Relaxed structures from a DFT study of interstitial He at the 90° Shockley partial in Ge (Fd-3m)

They can include metastable forms and reference structures, such as a clean host or a free molecule. Learned potentials proposed many of the starting structures, and made any amorphous part.

The defect in the dipole's cell (Ge576He), relaxed in r2SCAN:
577
Lattice="19.6666 -19.7399 -0.006 21.9507 19.7399 -0.0039 0 0 16.0607" pbc="T T T"
Ge 17.188 -13.555 0.049
Ge 24.104 -13.56 0.039
Ge 19.499 -12.734 0.037
Ge 26.37 -12.692 0.027
Ge 12.456 -10.282 0.035
Ge 14.795 -9.447 -0.001
Ge 32.078 6.047 0.046
Ge 34.41 6.953 0.049
Ge 27.414 9.458 -0.003
Ge 22.744 10.286 -0.006
Ge 29.753 10.29 0.033
Ge 15.835 12.705 0.034
Ge 22.71 12.748 0.04
Ge 18.1 13.581 0.043
Ge 25.022 13.569 0.049
Ge 21.937 -16.855 0.101
Ge 17.294 -16.015 0.093
Ge 7.799 -6.945 0.057
Ge 10.131 -6.04 0.05
Ge 10.119 -3.517 0.072
Ge 33.095 -3.059 0.116
Ge 5.275 -2.868 0.116
Ge 36.941 2.879 0.108
Ge 9.04 3.029 0.115
Ge 32.092 3.523 0.067
Ge 4.54 3.728 0.101
Ge 17.997 16.037 0.104
Ge 24.918 16.03 0.096
Ge 20.272 16.87 0.105
He 35.252 -1.71 0.2
Ge 39.636 -0.407 0.193
Ge 2.586 0.424 0.203
Ge 4.941 -0.408 0.269
Ge 37.284 0.422 0.256
Ge 32.692 -0.657 0.542
Ge 9.487 0.651 0.549
Ge 30.331 -0.652 1.489
Ge 11.862 0.668 1.491
Ge 16.446 -0.413 1.762
Ge 23.397 -0.404 1.822
Ge 18.806 0.416 1.824
Ge 25.758 0.424 1.76
Ge 29.774 -10.225 1.934
Ge 32.087 -7.089 1.932
Ge 25.225 -6.988 1.938
Ge 20.663 -6.161 1.94
Ge 27.525 -6.185 1.915
Ge 20.772 -3.699 1.897
Ge 27.574 -3.745 1.878
Ge 13.728 -3.628 1.898
Ge 29.883 -3.036 1.866
Ge 16.131 -2.862 1.89
Ge 23.105 -2.856 1.886
Ge 19.099 2.868 1.886
Ge 26.075 2.873 1.888
Ge 12.308 3.05 1.862
Ge 28.479 3.638 1.893
Ge 21.432 3.711 1.897
Ge 14.62 3.756 1.875
Ge 14.679 6.196 1.917
Ge 21.542 6.173 1.94
Ge 16.979 7 1.94
Ge 10.121 7.101 1.935
Ge 12.432 10.237 1.94
Ge 22.957 -12.73 2.04
Ge 15.971 -10.271 2.011
Ge 22.916 -10.275 1.993
Ge 18.3 -9.453 1.995
Ge 11.289 -9.422 2.043
Ge 25.206 -9.433 1.98
Ge 18.333 -6.987 1.951
Ge 11.303 -6.911 2.045
Ge 34.358 -6.241 2.042
Ge 13.662 -6.113 1.959
Ge 28.545 6.123 1.955
Ge 7.85 6.256 2.047
Ge 30.906 6.919 2.041
Ge 23.873 6.999 1.95
Ge 16.999 9.446 1.983
Ge 30.92 9.43 2.041
Ge 23.907 9.464 1.996
Ge 19.29 10.289 1.995
Ge 26.237 10.281 2.009
Ge 19.251 12.746 2.042
Ge 18.483 -16.845 2.11
Ge 20.774 -16.016 2.1
Ge 13.671 -13.588 2.067
Ge 20.664 -13.56 2.051
Ge 15.996 -12.744 2.05
Ge 6.587 -6.145 2.07
Ge 34.295 -3.809 2.106
Ge 6.507 -3.67 2.11
Ge 8.825 -2.768 2.12
Ge 33.386 2.761 2.111
Ge 5.689 2.896 2.119
Ge 35.703 3.675 2.1
Ge 7.91 3.825 2.111
Ge 26.212 12.755 2.051
Ge 21.545 13.574 2.054
Ge 21.437 16.031 2.104
Ge 23.729 16.859 2.113
Ge 36.538 -2.895 2.154
Ge 1.474 -0.417 2.206
Ge 40.744 0.431 2.197
Ge 36.195 -0.426 2.322
Ge 6.051 0.445 2.301
Ge 8.431 -0.325 2.486
Ge 33.789 0.312 2.469
Ge 12.928 -0.31 3.573
Ge 29.274 0.322 3.575
Ge 26.876 -0.415 3.743
Ge 15.326 0.427 3.744
Ge 19.925 -0.417 3.837
Ge 22.278 0.429 3.837
Ge 28.628 -9.444 3.944
Ge 28.628 -7.025 3.927
Ge 30.942 -6.323 3.926
Ge 24.113 -6.145 3.941
Ge 30.944 -3.922 3.892
Ge 17.28 -3.697 3.904
Ge 24.212 -3.686 3.899
Ge 19.64 -2.872 3.901
Ge 26.528 -2.86 3.876
Ge 12.558 -2.76 3.897
Ge 29.65 2.771 3.893
Ge 15.67 2.873 3.874
Ge 22.565 2.884 3.9
Ge 17.988 3.699 3.898
Ge 24.926 3.709 3.902
Ge 11.258 3.933 3.895
Ge 18.091 6.158 3.942
Ge 11.262 6.334 3.931
Ge 13.577 7.036 3.93
Ge 13.578 9.455 3.95
Ge 26.372 -12.689 4.043
Ge 12.455 -10.281 4.05
Ge 19.463 -10.272 4.008
Ge 26.338 -10.255 3.992
Ge 14.794 -9.447 4.014
Ge 21.774 -9.444 3.996
Ge 14.824 -6.963 3.971
Ge 21.803 -6.984 3.953
Ge 17.177 -6.163 3.954
Ge 25.029 6.175 3.952
Ge 20.402 6.997 3.953
Ge 27.383 6.973 3.968
Ge 20.433 9.458 3.997
Ge 27.414 9.458 4.012
Ge 15.868 10.266 3.996
Ge 22.745 10.285 4.009
Ge 29.753 10.29 4.047
Ge 15.835 12.699 4.049
Ge 21.939 -16.854 4.116
Ge 17.295 -16.013 4.109
Ge 17.188 -13.554 4.064
Ge 24.106 -13.558 4.054
Ge 19.499 -12.733 4.053
Ge 7.799 -6.945 4.071
Ge 10.131 -6.04 4.065
Ge 10.119 -3.517 4.087
Ge 33.164 -3.022 4.127
Ge 5.276 -2.869 4.132
Ge 36.938 2.89 4.127
Ge 9.04 3.029 4.13
Ge 32.093 3.521 4.077
Ge 4.541 3.729 4.116
Ge 32.079 6.046 4.059
Ge 34.41 6.954 4.064
Ge 22.711 12.747 4.055
Ge 18.107 13.558 4.065
Ge 25.023 13.568 4.065
Ge 18.013 16.006 4.14
Ge 24.92 16.029 4.111
Ge 20.276 16.867 4.124
Ge 39.633 -0.41 4.213
Ge 2.588 0.424 4.219
Ge 4.942 -0.408 4.285
Ge 37.285 0.436 4.297
Ge 32.724 -0.642 4.555
Ge 9.488 0.651 4.564
Ge 30.347 -0.657 5.502
Ge 11.863 0.668 5.506
Ge 16.446 -0.413 5.777
Ge 23.397 -0.403 5.838
Ge 18.806 0.416 5.839
Ge 25.758 0.425 5.776
Ge 29.775 -10.224 5.949
Ge 32.087 -7.089 5.945
Ge 27.527 -6.183 5.93
Ge 20.772 -3.698 5.913
Ge 27.584 -3.743 5.889
Ge 13.728 -3.628 5.913
Ge 29.897 -3.037 5.875
Ge 16.131 -2.862 5.905
Ge 23.103 -2.855 5.902
Ge 19.099 2.868 5.902
Ge 26.075 2.874 5.903
Ge 12.308 3.049 5.877
Ge 28.479 3.639 5.909
Ge 21.432 3.711 5.912
Ge 14.62 3.756 5.891
Ge 14.679 6.195 5.933
Ge 15.971 -10.269 6.026
Ge 22.917 -10.274 6.008
Ge 18.301 -9.452 6.011
Ge 25.208 -9.432 5.995
Ge 18.333 -6.987 5.967
Ge 25.227 -6.987 5.953
Ge 20.663 -6.16 5.956
Ge 13.662 -6.113 5.974
Ge 28.545 6.124 5.971
Ge 21.542 6.173 5.955
Ge 16.979 6.999 5.956
Ge 23.873 6.999 5.966
Ge 10.121 7.102 5.95
Ge 17 9.444 5.999
Ge 23.907 9.464 6.011
Ge 12.432 10.237 5.955
Ge 19.292 10.282 6.013
Ge 26.237 10.281 6.025
Ge 18.484 -16.846 6.125
Ge 20.775 -16.016 6.115
Ge 13.671 -13.582 6.083
Ge 20.665 -13.559 6.066
Ge 15.997 -12.742 6.066
Ge 22.957 -12.73 6.055
Ge 11.288 -9.421 6.058
Ge 11.303 -6.911 6.06
Ge 34.358 -6.246 6.057
Ge 6.587 -6.145 6.085
Ge 34.296 -3.815 6.122
Ge 6.507 -3.67 6.125
Ge 36.519 -2.886 6.136
Ge 8.826 -2.768 6.135
Ge 33.384 2.777 6.127
Ge 5.69 2.896 6.135
Ge 35.702 3.684 6.118
Ge 7.911 3.826 6.126
Ge 7.851 6.257 6.062
Ge 30.906 6.919 6.054
Ge 30.92 9.43 6.055
Ge 19.255 12.736 6.064
Ge 26.212 12.754 6.066
Ge 21.547 13.572 6.07
Ge 21.441 16.029 6.122
Ge 23.732 16.858 6.128
Ge 1.477 -0.417 6.221
Ge 40.747 0.43 6.213
Ge 36.161 -0.433 6.311
Ge 6.053 0.445 6.315
Ge 8.432 -0.324 6.501
Ge 33.78 0.334 6.492
Ge 12.928 -0.31 7.589
Ge 29.28 0.321 7.585
Ge 26.879 -0.414 7.757
Ge 15.326 0.426 7.76
Ge 28.63 -7.024 7.941
Ge 30.945 -6.322 7.941
Ge 30.948 -3.921 7.906
Ge 17.28 -3.696 7.92
Ge 24.216 -3.686 7.912
Ge 19.639 -2.871 7.916
Ge 26.535 -2.86 7.887
Ge 12.558 -2.76 7.912
Ge 19.925 -0.417 7.853
Ge 22.278 0.43 7.852
Ge 29.65 2.771 7.908
Ge 15.67 2.872 7.89
Ge 22.565 2.885 7.916
Ge 17.988 3.698 7.913
Ge 24.926 3.709 7.917
Ge 11.258 3.933 7.91
Ge 11.262 6.335 7.946
Ge 13.577 7.037 7.945
Ge 19.464 -10.272 8.023
Ge 26.339 -10.254 8.007
Ge 14.794 -9.446 8.029
Ge 21.774 -9.444 8.01
Ge 28.629 -9.442 7.959
Ge 14.824 -6.962 7.986
Ge 21.804 -6.984 7.968
Ge 17.177 -6.163 7.969
Ge 24.114 -6.145 7.956
Ge 18.092 6.157 7.958
Ge 25.029 6.175 7.968
Ge 20.403 6.994 7.969
Ge 27.383 6.973 7.983
Ge 13.579 9.456 7.965
Ge 20.435 9.454 8.015
Ge 27.414 9.458 8.028
Ge 15.869 10.266 8.012
Ge 22.745 10.284 8.025
Ge 21.94 -16.854 8.131
Ge 17.293 -16.017 8.123
Ge 17.187 -13.556 8.079
Ge 24.107 -13.557 8.069
Ge 19.499 -12.734 8.067
Ge 26.373 -12.688 8.058
Ge 12.455 -10.278 8.065
Ge 7.799 -6.945 8.087
Ge 10.131 -6.04 8.081
Ge 10.119 -3.517 8.103
Ge 33.167 -3.018 8.141
Ge 5.277 -2.869 8.147
Ge 36.936 2.881 8.136
Ge 9.04 3.029 8.146
Ge 32.091 3.527 8.096
Ge 4.542 3.73 8.131
Ge 32.078 6.05 8.076
Ge 34.409 6.959 8.079
Ge 29.753 10.29 8.063
Ge 15.836 12.7 8.065
Ge 22.712 12.746 8.071
Ge 18.103 13.568 8.075
Ge 25.024 13.568 8.08
Ge 18.002 16.022 8.135
Ge 24.921 16.029 8.127
Ge 20.272 16.867 8.136
Ge 39.629 -0.411 8.225
Ge 2.592 0.425 8.232
Ge 4.945 -0.408 8.299
Ge 37.273 0.421 8.289
Ge 32.724 -0.639 8.573
Ge 9.488 0.651 8.579
Ge 30.346 -0.656 9.517
Ge 11.863 0.668 9.521
Ge 16.446 -0.413 9.792
Ge 25.76 0.425 9.79
Ge 27.528 -6.183 9.944
Ge 20.772 -3.698 9.927
Ge 27.585 -3.743 9.903
Ge 13.728 -3.627 9.928
Ge 29.899 -3.037 9.888
Ge 16.131 -2.862 9.921
Ge 23.104 -2.855 9.915
Ge 23.398 -0.403 9.852
Ge 18.806 0.416 9.854
Ge 19.099 2.868 9.917
Ge 26.075 2.874 9.918
Ge 12.308 3.049 9.893
Ge 28.479 3.638 9.924
Ge 21.432 3.71 9.928
Ge 14.62 3.756 9.906
Ge 14.679 6.195 9.948
Ge 15.972 -10.268 10.04
Ge 22.918 -10.273 10.023
Ge 29.776 -10.224 9.965
Ge 18.301 -9.451 10.025
Ge 25.208 -9.432 10.01
Ge 32.087 -7.088 9.961
Ge 18.334 -6.986 9.981
Ge 25.228 -6.986 9.968
Ge 20.663 -6.16 9.97
Ge 13.662 -6.113 9.989
Ge 28.546 6.124 9.986
Ge 21.543 6.172 9.972
Ge 16.979 6.999 9.971
Ge 23.873 6.999 9.981
Ge 10.121 7.102 9.966
Ge 16.999 9.445 10.015
Ge 23.907 9.464 10.027
Ge 12.433 10.237 9.97
Ge 19.291 10.285 10.026
Ge 26.237 10.281 10.04
Ge 18.485 -16.845 10.138
Ge 20.775 -16.015 10.129
Ge 13.671 -13.579 10.095
Ge 20.665 -13.559 10.081
Ge 15.998 -12.741 10.08
Ge 22.958 -12.729 10.07
Ge 11.288 -9.421 10.074
Ge 11.303 -6.911 10.076
Ge 34.358 -6.244 10.072
Ge 6.587 -6.145 10.1
Ge 34.296 -3.812 10.137
Ge 6.508 -3.67 10.141
Ge 36.52 -2.884 10.145
Ge 33.385 2.779 10.143
Ge 5.69 2.897 10.15
Ge 35.702 3.687 10.126
Ge 7.911 3.826 10.142
Ge 7.851 6.258 10.077
Ge 30.905 6.92 10.071
Ge 30.92 9.431 10.072
Ge 19.253 12.74 10.074
Ge 26.213 12.754 10.081
Ge 21.546 13.572 10.085
Ge 21.438 16.029 10.134
Ge 23.73 16.859 10.142
Ge 8.826 -2.768 10.15
Ge 1.479 -0.416 10.232
Ge 40.751 0.432 10.221
Ge 36.162 -0.431 10.316
Ge 6.053 0.445 10.331
Ge 8.432 -0.324 10.516
Ge 33.781 0.336 10.509
Ge 12.928 -0.31 11.604
Ge 29.281 0.32 11.602
Ge 26.88 -0.415 11.772
Ge 15.326 0.427 11.775
Ge 30.947 -3.921 11.92
Ge 17.28 -3.697 11.935
Ge 24.214 -3.686 11.925
Ge 19.64 -2.871 11.931
Ge 26.531 -2.86 11.9
Ge 12.558 -2.76 11.928
Ge 19.925 -0.417 11.868
Ge 22.278 0.429 11.866
Ge 29.65 2.77 11.923
Ge 15.67 2.873 11.905
Ge 22.565 2.884 11.931
Ge 17.988 3.699 11.929
Ge 24.926 3.709 11.932
Ge 11.258 3.933 11.925
Ge 19.465 -10.27 12.038
Ge 26.339 -10.254 12.022
Ge 14.795 -9.447 12.044
Ge 21.775 -9.443 12.025
Ge 28.629 -9.443 11.974
Ge 14.824 -6.962 12.001
Ge 21.804 -6.983 11.983
Ge 28.629 -7.024 11.956
Ge 30.944 -6.322 11.956
Ge 17.178 -6.163 11.984
Ge 24.114 -6.145 11.97
Ge 18.092 6.158 11.974
Ge 25.029 6.175 11.983
Ge 11.262 6.335 11.961
Ge 13.577 7.037 11.96
Ge 20.402 6.997 11.984
Ge 27.383 6.973 11.998
Ge 13.578 9.456 11.98
Ge 20.433 9.458 12.03
Ge 27.414 9.458 12.043
Ge 15.868 10.268 12.027
Ge 22.745 10.285 12.04
Ge 21.939 -16.854 12.146
Ge 17.297 -16.009 12.136
Ge 17.19 -13.55 12.094
Ge 24.106 -13.557 12.084
Ge 19.501 -12.731 12.082
Ge 26.373 -12.688 12.073
Ge 12.456 -10.281 12.081
Ge 7.799 -6.945 12.102
Ge 10.131 -6.04 12.096
Ge 10.119 -3.517 12.118
Ge 36.94 2.898 12.143
Ge 32.091 3.526 12.112
Ge 4.542 3.73 12.146
Ge 32.078 6.049 12.092
Ge 34.41 6.955 12.096
Ge 29.753 10.29 12.078
Ge 15.835 12.702 12.081
Ge 22.711 12.747 12.086
Ge 18.104 13.565 12.088
Ge 25.023 13.568 12.095
Ge 18.003 16.017 12.142
Ge 24.92 16.03 12.141
Ge 20.271 16.867 12.149
Ge 33.165 -3.018 12.157
Ge 5.276 -2.869 12.162
Ge 39.641 -0.409 12.233
Ge 2.589 0.425 12.247
Ge 9.04 3.029 12.161
Ge 4.943 -0.408 12.314
Ge 37.298 0.446 12.268
Ge 32.726 -0.639 12.59
Ge 9.487 0.651 12.595
Ge 30.347 -0.657 13.537
Ge 11.863 0.668 13.537
Ge 16.446 -0.413 13.807
Ge 25.757 0.425 13.803
Ge 20.773 -3.698 13.943
Ge 27.577 -3.745 13.915
Ge 13.728 -3.628 13.943
Ge 29.887 -3.038 13.897
Ge 16.131 -2.862 13.936
Ge 23.105 -2.856 13.93
Ge 23.397 -0.404 13.867
Ge 18.806 0.416 13.87
Ge 19.099 2.868 13.932
Ge 26.075 2.873 13.933
Ge 12.308 3.05 13.908
Ge 28.479 3.639 13.938
Ge 21.432 3.711 13.943
Ge 14.62 3.756 13.921
Ge 22.916 -10.274 14.038
Ge 29.775 -10.224 13.98
Ge 18.301 -9.452 14.041
Ge 25.207 -9.433 14.025
Ge 32.089 -7.085 13.975
Ge 18.334 -6.987 13.997
Ge 25.226 -6.988 13.983
Ge 20.663 -6.16 13.985
Ge 27.526 -6.185 13.959
Ge 13.662 -6.113 14.004
Ge 28.545 6.124 14.001
Ge 14.679 6.196 13.963
Ge 21.543 6.173 13.986
Ge 16.979 7 13.986
Ge 23.873 6.999 13.996
Ge 10.121 7.102 13.98
Ge 16.999 9.446 14.03
Ge 23.907 9.464 14.042
Ge 12.433 10.239 13.985
Ge 19.29 10.289 14.043
Ge 20.774 -16.016 14.145
Ge 13.673 -13.587 14.112
Ge 20.665 -13.559 14.096
Ge 15.998 -12.743 14.096
Ge 22.957 -12.73 14.086
Ge 15.972 -10.27 14.056
Ge 11.289 -9.422 14.089
Ge 11.303 -6.911 14.091
Ge 34.359 -6.234 14.087
Ge 6.587 -6.145 14.115
Ge 36.526 -2.868 14.14
Ge 35.705 3.677 14.146
Ge 7.851 6.257 14.092
Ge 30.906 6.92 14.087
Ge 30.92 9.43 14.087
Ge 26.237 10.281 14.055
Ge 19.251 12.745 14.092
Ge 26.212 12.755 14.097
Ge 21.545 13.574 14.099
Ge 21.436 16.031 14.15
Ge 18.483 -16.844 14.153
Ge 34.29 -3.8 14.161
Ge 6.507 -3.67 14.156
Ge 8.825 -2.767 14.166
Ge 1.475 -0.416 14.248
Ge 40.746 0.433 14.238
Ge 33.384 2.773 14.158
Ge 5.689 2.896 14.165
Ge 7.91 3.826 14.157
Ge 23.728 16.859 14.157
Ge 36.201 -0.394 14.285
Ge 6.051 0.445 14.346
Ge 8.431 -0.324 14.531
Ge 33.793 0.332 14.522
Ge 12.928 -0.31 15.619
Ge 29.271 0.322 15.614
Ge 26.873 -0.415 15.786
Ge 15.326 0.427 15.79
Ge 30.892 -3.947 15.937
Ge 17.28 -3.697 15.95
Ge 24.215 -3.687 15.942
Ge 19.64 -2.872 15.946
Ge 26.532 -2.861 15.918
Ge 12.558 -2.76 15.943
Ge 19.926 -0.417 15.883
Ge 22.279 0.429 15.882
Ge 29.65 2.771 15.937
Ge 15.67 2.873 15.92
Ge 22.565 2.884 15.946
Ge 17.988 3.699 15.944
Ge 24.925 3.708 15.947
Ge 11.258 3.933 15.941
Ge 26.334 -10.26 16.037
Ge 28.622 -9.452 15.99
Ge 21.774 -9.445 16.041
Ge 14.824 -6.963 16.016
Ge 21.804 -6.984 15.998
Ge 28.618 -7.036 15.972
Ge 30.932 -6.343 15.972
Ge 17.177 -6.163 15.999
Ge 24.113 -6.146 15.986
Ge 18.092 6.158 15.988
Ge 25.029 6.175 15.998
Ge 11.262 6.335 15.976
Ge 13.577 7.038 15.975
Ge 20.402 6.997 15.999
Ge 27.383 6.973 16.013
Ge 13.579 9.457 15.995
Ge 20.433 9.458 16.044
Ge 15.869 10.27 16.042
Ge 19.463 -10.272 16.054
